DFT results

| Formula | System | Functional | Remark | Core-level S 2p3/2 binding energy (from the vacuum level of the adsorbate-free surface, calibrated to one measured line) [eV] |
|---|---|---|---|---|
| surface-hydroxylated m-ZrO2(-111) (4.5 OH_br/nm²) | S atom (bonded to H and C, and to Zr of the surface; donating an H bond to O) of intact adsorbed BuSH, coverage 0.75 per nm² | PBEsol ΔSCF on r2SCAN+rVV10 geometries | its lab check passed, but had no case like this; at best metastable, as a reacted form is lower; a bond of the surface opens | 167.59 |